DFT results

r²SCAN ΔSCF on r²SCAN+rVV10 geometries predicts that a surface Ir atom (bonded to 9 Ir, and to C and Co of the adsorbate; 0.1 Å above the adsorbate-free surface's top heavy atom) beside intact adsorbed CoCp2 on adsorbate-free Ir (111) facet (coverage = 0.98/nm2) (remark: its lab check passed, but had no case like this; partly dissociated, with a bond stretched by over 18%; may be in another magnetic state) has a core-level Ir 4f7/2 binding energy (from the Fermi level, calibrated to one measured line) of 60.45 eV, a core-level Ir 4f7/2 binding-energy shift (relative to the substrate's own line) of -0.36 eV, an initial-state part of the Ir 4f7/2 shift (relative to the substrate's own line) of -0.42 eV and a final-state (screening) part of the Ir 4f7/2 shift (relative to the substrate's own line) of 0.06 eV.